First-principles data

Q: What does r²SCAN give for Ta2Ni9Cu [P4/mmm]?
A: The states at the Fermi level per eV per atom of its element (Ta 5d) is 0.18, the states at the Fermi level per eV per atom of its element (Ni 3d) is 0.45 and the states at the Fermi level per eV per atom of its element (Cu 3d) is 0.29.